First-principles data

gas-phase ion-pair formation e⁻ + Co(CO)(NO)(OH2) → Co(NO)(OH2)⁻ (as loosely held pieces) + CO⁺ + e⁻
functional: PBE0-D3(BJ)//ωB97X-D3(BJ)
remark: not checked against measurements
thermochemical threshold energy at 0 K: 14.87 eV

the gas-phase dissociative ionization e⁻ + GaOCl → GaO + Cl⁺ + 2 e⁻
functional: CCSD(T)//ωB97X-D3(BJ)
remark: not checked against measurements
thermochemical threshold energy at 0 K: 16.63 eV

gas-phase dissociative ionization e⁻ + Zr(MeCp)2Me → Zr(MeCp)2 + CH3⁺ + 2 e⁻
functional: PBE0-D3(BJ)//ωB97X-D3(BJ)
remark: not checked against measurements
thermochemical threshold energy at 0 K: 12.85 eV

gas-phase ion-pair formation e⁻ + AsEt2 → AsEt⁻ + C2H5⁺ + e⁻
functional: r²SCAN-D4//ωB97X-D3(BJ)
remark: not checked against measurements
thermochemical threshold energy at 0 K: 9.76 eV

process Mo(O)HCl(g) + e⁻ → MoOCl(g) + H⁺(g) + 2e⁻
functional: ωB97M-V//ωB97X-D3(BJ)
remark: not checked against measurements
thermochemical threshold energy at 0 K: 16.39 eV

gas-phase dissociative electron attachment e⁻ + RuCp(SiH3)(CO) → Ru(SiH3)(CO)⁻ + Cp
functional: r²SCAN-D4//ωB97X-D3(BJ)
remark: not checked against measurements; a ground state's spin is unsure
thermochemical threshold energy at 0 K: 2.69 eV

SnO⁺ + OH + 2e⁻ channel in electron ionization of gas-phase SnO(OH)
functional: PBE0-D3(BJ)//ωB97X-D3(BJ)
remark: not checked against measurements
thermochemical threshold energy at 0 K: 11.42 eV

electron-induced heterolytic cleavage RuOCl<sub>2</sub> → RuOCl⁺ + Cl⁻ in the gas phase
functional: ωB97M-V//ωB97X-D3(BJ)
remark: not checked against measurements; a ground state's spin is unsure
thermochemical threshold energy at 0 K: 8.93 eV

gas-phase dissociative ionization e⁻ + LaCl2(OMe) → LaCl2 + OCH3⁺ (rearranged) + 2 e⁻
functional: CCSD(T)//ωB97X-D3(BJ)
remark: not checked against measurements
thermochemical threshold energy at 0 K: 12.22 eV

reaction GaF<sub>3</sub>(CO)(g) + e⁻ → GaF<sub>2</sub>(CO)⁻(g, weakly bound fragment complex) + F(g)
functional: r²SCAN-D4//ωB97X-D3(BJ)
remark: not checked against measurements
thermochemical threshold energy at 0 K: 2.64 eV

gas-phase dissociative ionization e⁻ + TiCl3(OPh) → TiCl3⁺ + OPh + 2 e⁻
functional: ωB97M-V//ωB97X-D3(BJ)
remark: not checked against measurements
thermochemical threshold energy at 0 K: 12.21 eV

process GeH<sub>2</sub>I(g) + e⁻ → GeH<sub>2</sub>(g) + I⁺(g) + 2e⁻
functional: r²SCAN-D4//ωB97X-D3(BJ)
remark: not checked against measurements
thermochemical threshold energy at 0 K: 12.48 eV

gas-phase electron-impact dissociative ionization e + NbOF<sub>2</sub> → NbF<sub>2</sub>⁺ + O + 2e
functional: B2GP-PLYP-D3(BJ)//ωB97X-D3(BJ)
remark: not checked against measurements
thermochemical threshold energy at 0 K: 15.47 eV

gas-phase dissociative ionization e⁻ + Re(OMe) → Re⁺ + OCH3 + 2 e⁻
functional: B2GP-PLYP-D3(BJ)//ωB97X-D3(BJ)
remark: not checked against measurements
thermochemical threshold energy at 0 K: 10.72 eV

reaction HOBr(g) + e⁻ → OH⁻(g) + Br(g)
functional: CCSD(T)//ωB97X-D3(BJ)
remark: not checked against measurements
thermochemical threshold energy at 0 K: 0.29 eV

the gas-phase dissociative ionization e⁻ + IrCl(CO)2 → IrCl(CO)⁺ + CO + 2 e⁻
functional: B2GP-PLYP-D3(BJ)//ωB97X-D3(BJ)
remark: not checked against measurements
thermochemical threshold energy at 0 K: 12.04 eV

the gas-phase dissociative ionization e⁻ + SnH(vinyl) → Sn(vinyl) + H⁺ + 2 e⁻
functional: ωB97M-V//ωB97X-D3(BJ)
remark: not checked against measurements
thermochemical threshold energy at 0 K: 16.07 eV

gas-phase dissociative electron attachment e⁻ + Se(vinyl)Cl → SeCl⁻ + C2H3
functional: B2GP-PLYP-D3(BJ)//ωB97X-D3(BJ)
remark: not checked against measurements
thermochemical threshold energy at 0 K: 0.65 eV

gas-phase dissociative ionization e⁻ + AcOEt → OEt + CH3CO⁺ + 2 e⁻, parent molecule: ethyl acetate
functional: PBE0-D3(BJ)//ωB97X-D3(BJ)
remark: a structure keeps a stray imaginary mode
thermochemical threshold energy at 0 K: 11.12 eV

gas-phase dissociative ionization e⁻ + BCl3(py) → BCl3 + pyridine⁺ + 2 e⁻, py: pyridine
functional: PBE0-D3(BJ)//ωB97X-D3(BJ)
remark: not checked against measurements
thermochemical threshold energy at 0 K: 10.11 eV

dissociative electron ionisation of an isolated SH molecule (products: S, H⁺, 2 e⁻)
functional: CCSD(T)//ωB97X-D3(BJ)
remark: not checked against measurements
thermochemical threshold energy at 0 K: 17.19 eV

the gas-phase ion-pair formation e⁻ + Mo(CO)(NH3) → Mo(CO)⁻ + NH3⁺ + e⁻
functional: ωB97M-V//ωB97X-D3(BJ)
remark: not checked against measurements; a ground state's spin is unsure; spin-contaminated
thermochemical threshold energy at 0 K: 10.36 eV

gas-phase electron-impact dissociative ionization e + GeHFCl → GeHF⁺ + Cl + 2e
functional: B2GP-PLYP-D3(BJ)//ωB97X-D3(BJ)
remark: not checked against measurements
thermochemical threshold energy at 0 K: 12.24 eV

gas-phase dissociative ionization e⁻ + Mo(acac) → Mo + acac⁺ (rearranged) + 2 e⁻, acac: acetylacetonato
functional: PBE0-D3(BJ)//ωB97X-D3(BJ)
remark: not checked against measurements; a ground state's spin is unsure
thermochemical threshold energy at 0 K: 11.39 eV

gas-phase H<sub>2</sub>O⁺ formation via e⁻ + GaCl<sub>3</sub>(OH<sub>2</sub>) → GaCl<sub>3</sub> + H<sub>2</sub>O⁺ + 2e⁻
functional: CCSD(T)//ωB97X-D3(BJ)
remark: not checked against measurements
thermochemical threshold energy at 0 K: 13.34 eV

the gas-phase dissociative electron attachment e⁻ + Ga(NEt2)3 → Ga(NEt2)2 + NEt2⁻
functional: ωB97M-V//ωB97X-D3(BJ)
remark: not checked against measurements
thermochemical threshold energy at 0 K: 2.52 eV

gas-phase dissociative electron attachment e⁻ + MoO(NMe2) → Mo(NMe2)⁻ + O
functional: ωB97M-V//ωB97X-D3(BJ)
remark: not checked against measurements
thermochemical threshold energy at 0 K: 5.89 eV

the gas-phase dissociative electron attachment e⁻ + SnCl4(SMe2) → SnCl3(SMe2) + Cl⁻
functional: ωB97M-V//ωB97X-D3(BJ)
remark: not checked against measurements
thermochemical threshold energy at 0 K: -0.16 eV

reaction MoO<sub>2</sub>Cl<sub>2</sub>(py)(g) + e⁻ → MoO<sub>2</sub>Cl<sub>2</sub>⁻(g) + C5H5N(g), py: pyridine
functional: ωB97M-V//ωB97X-D3(BJ)
remark: not checked against measurements
thermochemical threshold energy at 0 K: -2.01 eV

gas-phase dissociative electron attachment e⁻ + WPhF5 → WF5⁻ + Ph
functional: PBE0-D3(BJ)//ωB97X-D3(BJ)
remark: not checked against measurements
thermochemical threshold energy at 0 K: 0.22 eV

gas-phase dissociative electron attachment e⁻ + 4-MeOC6H4NH2 → C6H6NO⁻ (SMILES Nc1ccc([O])cc1) + CH3, parent molecule: 4-methoxyaniline
functional: r²SCAN-D4//ωB97X-D3(BJ)
remark: not checked against measurements
thermochemical threshold energy at 0 K: 0.52 eV

gas-phase dissociative electron attachment e⁻ + MoCpCl(CO)2 → MoCp(CO)2 + Cl⁻
functional: ωB97M-V//ωB97X-D3(BJ)
remark: not checked against measurements; a ground state's spin is unsure
thermochemical threshold energy at 0 K: 0.37 eV